Simulation summary

When Ge3C [P3m1, trigonal] is calculated with GFN1-xTB (tight binding), the B0 is 95 GPa.
We ran HSE06 on ZrTe4 [P4/mcc, tetragonal] and found that its DOS near EF (about ±0.2 eV) is 0.126 states/eV per atom.
When RhYTe [F-43m, cubic] is calculated with PET-MAD-S 1.6 (machine-learned potential) (remark: without LO-TO splitting), the highest phonon wavenumber at q = 0 (without LO–TO splitting) is 179 cm⁻¹.
When In3CuSb2S2 [P-4m2, tetragonal] is calculated with HSE12s (remark: without LO-TO splitting), the highest phonon wavenumber at q = 0 (without LO–TO splitting) is 274 cm⁻¹.
When Cu2Ta [Fmmm, orthorhombic] is calculated with EAM (force field) (remark: doubtful: it relaxed to a cell whose proportions differ from the given one's by over 8%), the Voigt–Reuss–Hill shear modulus is 42.85 GPa, the polycrystalline Young's modulus (Hill) is 114.7 GPa, the highest Γ-point phonon frequency of the simulation cell is 245.3 cm⁻¹, the Poisson's ratio (Hill) is 0.339, the longitudinal acoustic velocity (polycrystalline average) is 3.730 km s⁻¹ and the transverse wave speed cT in a polycrystalline solid is 1.842 km s⁻¹.
We ran vdW-DF-C09 on SnPbS4 [P3m1] (2 + 2 superlattice) and found that its atomic volume is 22.9 Å3/atom.
We ran PBEsol on Rh3Cu2LiS6 [R-3, rhombohedral] (remark: doubtful) and found that its mean electronic dielectric constant ε∞ is 37.18 and its directionally averaged long-wavelength refractive index is 6.098.
We ran SevenNet-0 (machine-learned potential) on AuCoBa2N [P4/mmm, tetragonal] and found that its atomic volume is 24.7 Å3/atom.